Calculated properties

compound; space group; system; functional; remark; isotropic ⁶¹Ni hyperfine interaction [MHz]
4H-SiC; P63mc; Ni on Si's site, 4H polytype, charge -1, spin 3/2, on the hexagonal site of Si, about C3v symmetry, nucleus: Ni with 4 C at 1.97 to 1.99 Å, part of the defect and with the most spin; DD-PBE0 on HSE06 geometries; "transition-metal guests' couplings missed their lab check; much of the isotropic part may be the PAW potential's error; the orbital term is left out, and may be large"; 32.6
m-HfO2; -; nickel interstitial, charge +1, spin 1/2, about Ci symmetry, nucleus: Ni with 4 O at 1.98 to 1.99 Å and 2 Hf at 2.47 to 2.48 Å, part of the defect and with the most spin; r²SCAN on HSE06 geometries; "transition-metal guests' couplings missed their lab check; much of the isotropic part may be the PAW potential's error; the orbital term is left out, and may be large"; 131
diamond cubic Si; -; nickel interstitial neighboring aluminum at a substitutional site, charge 0, spin 1/2, about Cs symmetry, nucleus: Ni with 5 Si at 2.31 to 2.38 Å and 1 Al at 2.36 Å, part of the defect and with the most spin; DFT-HSE06; "transition-metal guests' couplings missed their lab check; much of the isotropic part may be the PAW potential's error; the orbital term is left out, and may be large"; 58.8
cubic In2O3; -; nickel on the indium site, charge -1, spin 1, on the In site with 6 O at a mean 2.18 Å, about S6 symmetry, nucleus: Ni with 6 O at 2.15 Å, part of the defect and with the most spin; DD-PBE0 on HSE06 geometries; "transition-metal guests' couplings missed their lab check; much of the isotropic part may be the PAW potential's error; the orbital term is left out, and may be large"; 73.3